SevenNet-0+D3(BJ) (machine-learned potential) gives chalcopyrite Sb₂SiZn (+1% (100) biaxial strain) (remark: without LO-TO splitting) a highest phonon wavenumber at q = 0 (without LO–TO splitting) of 320 cm^-1.